Calculated properties

| Formula | Symmetry | System | Method | Remark | Result |
|---|---|---|---|---|---|
| beta-Ga2O3 | - | H_i-Li_Ga, charge +1, spin 1, on the Ga site with 4 O at a mean 1.84 Å, about Cs symmetry, nucleus: Ga with 4 O at 1.82 to 1.89 Å, 1.89 Å from the atom with the most spin, mean of 2 alike | r2SCAN on HSE06 geometries | - | spin density integrated over the atom's Voronoi cell -0.006 electrons |
| TiSi2 | #70 | freestanding 2.98-nm-thick (001)-oriented thin film, a < b < c setting, 14 atomic layers thick, ordered F adlayer of 5.1 atoms/nm² on the top surface, T = 300 K, transport along [1-10], projected onto atomic spheres | DFT-r2SCAN | - | proportion of the total ballistic conductance G_bal in the fluorine adlayer 0.4 %; G_layer/G_total (ballistic, layer 1 from the top, Ti/Si) 5.7 %; G_layer/G_total (ballistic, layer 2 from the top, Ti/Si) 6.7 %; G_layer/G_total (ballistic, layer 3 from the top, Ti/Si) 6.3 %; G_layer/G_total (ballistic, layer 4 from the top, Ti/Si) 6.9 %; G_layer/G_total (ballistic, layer 5 from the top, Ti/Si) 7.6 % |
| β-Si3N4(0001) covered with NH2 (6.0 nm⁻²) and NH (6.0 nm⁻²) | - | band of the C-H stretch of CH3 bonded to N (mixed with the antisymmetric C-H stretch of CH3 bonded to N; the higher in wavenumber of 2 such; 2 modes per cell) at the reacting site before the step N-Hf(NH2)(NMe2)2* + NH3 → N-Hf(NH2)2(NMe2)* + HNMe2 (earlier: Hf(NMe2)4 binds at N-H and loses NMe2 as HNMe2, then NH3 replaces the grafted group's NMe2 with NH2, releasing HNMe2), computational cell 1.5 nm² in area | DFT-PBEsol | - | ⟨d⟩ of the stretching bonds 1.104 Å |
| the second transition state in the aqueous cleavage of the Sc-N bond of ScF2(H2O)-NHSc(OH)2(H2O) (a cluster model of ScN) by H2O2 (keeping its O-O bond) | - | 3 further explicit waters, etchant at 1 mol/L, a path on which the metal first binds the new group; at this point: Sc-N breaks and H transfer | B3LYP-D4/C-PCM | - | Sc-N bond distance (bond to the leaving group) 2.836 Å; imaginary-mode frequency ν_i (magnitude) 250 cm⁻¹ |
| 4H-SiC | - | Si_C-Mg_Si, 4H polytype, charge +3, spin 1/2, on the quasi-cubic site of C and the quasi-cubic site of Si, about Cs symmetry, nucleus: Si with 4 C at 1.88 to 1.93 Å, 2.93 Å from the atom with the most spin | DFT-HSE06 | - | spin density integrated over the atom's Voronoi cell 0.015 electrons; N_s↑ − N_s↓ in the atom's PAW sphere 0.002 electrons; atomic p spin population ρ_p (PAW sphere) 0.004 electrons; atomic d spin population ρ_d (PAW sphere) 0.003 electrons |
| gas-phase ligand exchange NbCp(CO)4 + AlCl3 → NbCl(CO)4 + AlCpCl2 | - | - | ωB97M-V//ωB97X-D3(BJ) | not checked against measurements; one step's saddle wasn't found in DFT | ΔH_TS (298 K, singlet, step 1 of 2, vs. separated reactants) 50.8 kJ/mol |
| an extra Rh atom in amorphous HfAl2O5 | - | charge +1, mean over cells | DFT-r2SCAN | a learned potential made the glass | Bader charge of rhodium (Rh) at the beginning of the diffusion hop 0.49 e; net spin moment at the initial site of the migration path 0.0 μB; closest-atom distance from Rh at the starting site for migration 2.05 Å; glass strain energy at the initial minimum of the migration path 0.64 eV |
| ZrN | #225 | B at a vacancy trap on the N sublattice, nearest neighbors of B: 6 Zr | DFT-r2SCAN | - | shortest B-Zr interatomic distance 2.30 Å; off-center displacement of B from the vacancy at the nearest ideal N site 0.00 Å |
| Mo(111) with H at the transition state for inward diffusion | - | most weakly bound H adatom at a coverage of 15.5 atoms/nm² (8 per cell), the rest remaining adsorbed, between its most stable surface site and its most stable subsurface site within 2.15 Å of the surface | rev-vdW-DF2 | - | max. host atom displacement (combined effect of all H in the cell) 0.27 Å; energy needed to deform the host lattice to accommodate all H atoms in the cell 0.89 eV |
| displacement of 2 H2O from [Fe(C2H7NO)(H2O)4]²⁺(aq) by C2H7NO(aq) to form [Fe(C2H7NO)2(H2O)2]²⁺(aq) | - | ligand, in any protonation state: ethanolamine | LC-ωPBE-D3(BJ)/SMD//B3LYP-D4 with no outer waters | the same calculation in ωB97M-V/SMD missed its lab check; the method's mean absolute error on like measurements is 10.4 log units | decadic logarithm of the complexation constant at 25 °C 6.2 |
| ScAl2 | #227 | freestanding 0.65-nm-thick (111)-oriented thin film, 5 atomic layers, Al termination top and bottom, bulk-truncated d_12(Al–Sc) = 1.64 Å | PBEsol on rescaled r2SCAN geometries | this method missed its lab check on elements' work functions | work function 4.46 eV |
| amorphous oxide of In and Ga in the atomic ratio 2:1 | - | metal with the most spin at an O vacancy (charge +1) | HSE06 on r2SCAN geometries | not checked against measurements; a learned potential made the glass; this method's Ga and In couplings were 30 to 70% too small in two measured radicals; the isotropic part lacks core polarization; such forms are almost never the stable ones; most sites may ionize in a larger cell; some sites ionize in HSE06 | A_iso(⁶⁹Ga), averaged over 7 sites where that is Ga 1727 MHz; isotropic ⁶⁹Ga hyperfine coupling, lowest of 7 sites where that is Ga 1134 MHz; most positive signed A_iso of ⁶⁹Ga among 7 sites where that is Ga 2607 MHz; 1σ dispersion of A_iso(⁶⁹Ga) among 7 sites where that is Ga 540 MHz |
| Hf transport along the (11-21)/[1-100] symmetric tilt grain boundary in hexagonal close-packed Ru | - | - | DFT-PBEsol | the same calculation in r2SCAN missed its lab check | activation energy for diffusion along [1-100] (including any defect formation energy) 3.47 eV; activation energy for diffusion along [11-2-6] (including any defect formation energy) 3.51 eV; activation energy in the easiest direction minus the bulk value -1.65 eV; activation energy in the easiest direction minus the bulk value, plus the segregation energy -2.17 eV |
| ZrHfO4 | #7 | H_i-Al_Zr, polar orthorhombic phase, Hf and Zr in alternate (001) planes, charge +1, spin 1/2, about C1 symmetry, nucleus: O with 2 Zr at 2.09 to 2.21 Å, 1 Hf at 2.19 Å and 1 O at 2.28 Å, 2.28 Å from the atom with the most spin | DFT-HSE06 | a lower, rearranged state exists | atomic p spin population ρ_p (PAW sphere) 0.290 electrons |
| bare Al(111) | - | band of the Al-Cl stretch of Cl bonded to Al and Mo (mixed with the motion of the slab's own bonds; the lower in wavenumber of 2 such; 2 modes per cell) at the reacting site after the step MoCl4* → MoCl3* + Cl* (earlier: MoCl5 dissociates at its bond to Cl), 1.1 nm² cell | r2SCAN+rVV10 | not checked against measurements; the product may have lower forms | integrated IR absorption intensity per cell, polarised along the surface normal 4.2 km/mol |
| clean GaN(10-10) slab | - | surface N atom (bonded to 3 Ga, and to Al of the adsorbate; 0.1 Å above the adsorbate-free surface's top heavy atom; one of 2 alike) beside reacted AlEt3 (split into C2H5Al (on Ga and N) and 2 × C2H5 (on Ga)), at a coverage of 1.01/nm² | HSE06 ΔSCF on r2SCAN+rVV10 geometries | its lab check passed, but had no case like this; other products may be lower | N 1s binding energy (referenced to the vacuum level of the adsorbate-free surface, calibrated to one measured line) 401.61 eV; N 1s binding energy shift relative to the substrate peak -0.18 eV |
| single Ir adatom on the Os(0001) surface | - | - | r2SCAN+rVV10 | - | d_min(adatom–Os) at the saddle point of the lowest-energy hopping path 2.39 Å; adatom height at the transition state of the easiest hop, relative to the clean surface's outermost atom 1.90 Å; q_Bader at the saddle point of the easiest hop -0.29 e; absolute Hirshfeld spin moment of the adatom at the saddle point of the easiest hop 0.78 μB |
| zinc-blende GaAs | F-43m | B on Ga's site next to a vacancy of Ga, charge -2, spin 1/2, about Cs symmetry, nucleus: As with 1 B at 2.13 Å and 2 Ga at 2.50 Å, with the most spin | PBEsol on HSE06 geometries | the isotropic part lacks core polarization; in a test radical the isotropic part was over 25% off the all-electron value | isotropic hyperfine coupling to arsenic-75 196 MHz; ⁷⁵As anisotropic HFCC (A∥ − A_iso)/2 129 MHz |
| dissociation of adsorbed HCHO into adsorbed CH2 and O on Ir(111) with 1.9 preadsorbed Cp ligands per nm² | - | slab area 1.61 × 10⁻¹⁴ cm² per cell | r2SCAN+rVV10//rev-vdW-DF2 | the same calculation in rev-vdW-DF2 missed its lab check on clean surfaces' barriers; the layer has a lower arrangement that the search missed; the clean surface's cell may differ in width | TS energy shift, covered minus clean surface, gas-referenced 0.11 eV |
| reaction Zn(Me-amd)(C2H5)* → Zn(Me-amd)* + C2H5* on Ni(111) | - | Me-amd: N,N'-dimethylacetamidinate | harmonic transition-state theory on optB88-vdW//rev-vdW-DF2 | the same calculation in rev-vdW-DF2 missed its lab check on barriers; only an estimate, as no saddle converged | 200 °C forward rate constant, log10(k/s⁻¹) 7.1; 300 °C forward rate constant, log10(k/s⁻¹) 8.1; 400 °C forward rate constant, log10(k/s⁻¹) 8.8; 300 °C reverse rate constant per site at unit coverages, log10(k/s⁻¹) 8.8; log10 of the reactive sticking probability at 300 °C 0.0 |
| electron-induced breakup of a free MgH(NiPr2) molecule into structurally rearranged Mg(NiPr2)⁺, a neutral hydrogen atom and 2 outgoing electrons | - | - | ωB97M-V//ωB97X-D3(BJ) | not checked against measurements | 0 K thermochemical threshold energy 9.49 eV |
| HfB2 | P6/mmm | O trapped at a vacancy of B, O next to 1 B | RPBE on rescaled r2SCAN geometries | not checked against measurements | ZPE-uncorrected E_bind(O_i–vacancy) with attraction taken as positive 2.85 eV; O–vacancy binding energy (relative to interstitial O, positive for attraction, with r2SCAN ZPE correction) 2.89 eV |
| a 4-atom Pd cluster on bare Si(100), with buckled dimers (p(2×2)) | - | lowest form found, unreacted with the surface | rev-vdW-DF2 | the same calculation in r2SCAN+rVV10 missed its lab check; an atom lies within the surface; may include a change of the surface itself; includes the cost of raising sunken adatoms to the surface; the intact adatom is only metastable; rests on an intact structure that is metastable against reacting with the surface; the flat form isn't level | energy to remove one atom from the cluster as an isolated adatom 0.41 eV |
| baddeleyite (ZrO2) | - | Sc_Zr-C_O, charge 0, spin 1/2, on the O site with 3 Zr at a mean 2.09 Å, about C1 symmetry, nucleus: Zr with 6 O at 2.11 to 2.29 Å and 1 C at 2.22 Å, 2.22 Å from the atom with the most spin | DFT-HSE06 | this charge is never the stable one; the isotropic part is numerically unsure by about 3 MHz; the isotropic part lacks core polarization | ⁹¹Zr hyperfine interaction tensor eigenvalue closest to zero -15.5 MHz; ⁹¹Zr principal hyperfine coupling constant of intermediate magnitude -18.7 MHz; ⁹¹Zr principal hyperfine coupling constant of largest magnitude -27.6 MHz |
| hydroxylated monoclinic HfO2(-111) surface (2.3 terminal OH/nm², 2.3 bridging OH/nm²) | - | surface Hf atom (bonded to 6 O, and to N of the adsorbate; 1.8 Å below the adsorbate-free surface's top heavy atom) beside intact adsorbed tBuNH2, at a coverage of 0.76/nm² | r2SCAN ΔSCF on r2SCAN+rVV10 geometries | its lab check passed, but had no case like this; less sure for a transition metal in a compound | Hf 4f7/2 binding energy shift relative to the substrate peak 0.13 eV; Hf 4f7/2 XPS shift due to initial-state effects, measured from the substrate's own peak 0.10 eV; relaxation contribution to the Hf 4f7/2 chemical shift with respect to the substrate peak 0.03 eV |
| α-cristobalite SiO2(101) with 4.9 single silanols per nm² | - | band of the Si-O stretch of OH bonded to Hf and Si (one mode per cell) at the reacting site after the step O-H* + HfCl4 → O-HfCl3* + HCl, 1.6 nm² cell | DFT-PBEsol | the product may have lower forms | ⟨d⟩ of the stretching bonds 1.685 Å |
| bare rutile SnO2(110) | - | surface Sn atom (bonded to 5 O, and to N of the adsorbate; 1.3 Å below the adsorbate-free surface's top heavy atom) beside reacted HfCp(NMe2)3 (split into C9H17HfN2 (on O) and C2H6N (on Sn)), coverage 0.78 per nm² | r2SCAN on r2SCAN+rVV10 geometries | other products may be lower | atoms-in-molecules (AIM) charge on Sn in the ground state 2.44 e; final-state Bader charge of Sn, including the core-hole charge 2.69 e |
| α-Al2O3(1-102) covered by 8.2 terminal F and 8.2 bridging F atoms per nm² | - | etch step *AlF + *O + HF(g) + H2O(g) → *AlF-F + *O-H + H2O(g), where F is shared with Al (HF splitting its H-F bond over AlF and O, with H2O as the proton's relay), at a site with one Al that starts bonded to O at 1.83, O at 1.85, O at 1.88, O at 1.94, O at 2.00 and F at 1.93 Å, 1.22 nm² cell | HSE06-D3(BJ)//r2SCAN+rVV10 | not checked against measurements; a barrierless path may exist; a better way to the gas may need less; a higher saddle may lie on the way; no saddle was found; other bonds change too; the surface is metastable, as it has a lower form | energy barrier measured from the path's initial state 3.50 eV |
| Hf0.5Zr0.5O2/SiO2 bilayer on (001) silicon | - | O atom (bonded to 3 Zr at 2.07 to 2.38 Å and 1 Hf at 2.15 Å; 2.4 Å from the defect's centre; 2.7 Å into the amorphous Hf0.5Zr0.5O2 from the SiO2/Hf0.5Zr0.5O2 interface nearest the channel's lower face) at an O vacancy (charge 0; 0.9 Å into the amorphous Hf0.5Zr0.5O2 from the SiO2/Hf0.5Zr0.5O2 interface nearest the channel's lower face) in a stack | r2SCAN ΔSCF on HSE06 geometries | atoms' shifts narrowly missed their lab check; one small model of the interface; a final state kept from drawing electrons into an empty level; includes this model's interface dipole | O 1s XPS chemical shift from the mean line inside the amorphous SiO2 on the top face of the channel in the defect-free stack -1.08 eV |
| HfN | #225 | freestanding 2.93-nm-thick (100)-oriented thin film, at 300 K, for charge transport in the [011] direction in a slab of 13 atomic planes | PBEsol on rescaled r2SCAN geometries | not checked against measurements | ballistic conductance per unit width for a Fermi level shift of -0.2 eV 36.7 G₀/nm; ballistic conductance per unit width for a Fermi level shift of -0.1 eV 38.4 G₀/nm; ballistic conductance per unit width for a Fermi level shift of +0.1 eV 39.6 G₀/nm; ballistic conductance per unit width for a Fermi level shift of +0.2 eV 40.6 G₀/nm |
| oxidative attack of H2O2 on the Si–Si bond of the SiGe model cluster SiF3-Si(SiH3)(GeH3)2 in aqueous solution | - | 3 additional explicit water molecules, 1 M etchant, stepwise oxidation | LC-ωPBE-D3(BJ)/SMD//B3LYP-D4 | this method missed its lab check | Δ‡G at 25 °C (greatest increase from the reactants or any preceding local minimum) 85.3 kJ/mol; base-10 logarithm of the per-bond Eyring rate in s⁻¹ at 25 °C and an etchant concentration of 1 mol L⁻¹ -2.2 |
| GaP | - | Cr_Ga, global-minimum configuration found for each charge state | DFT-HSE06 | not checked against measurements | relaxation volume in charge state +1 with the Fermi level at the valence band maximum 0.3 Å3; relaxation volume (charge state +1, electron reservoir at the CBM) -2.9 Å3; strain derivative of the defect formation energy, dE_f/dε, for biaxial tension in the (001) plane, q = +1, E_F at the VBM -2 meV/%; dE_f/dε (uniaxial stress ∥ [110], tensile ε > 0, q = +1, E_F = E_VBM) -1 meV/% |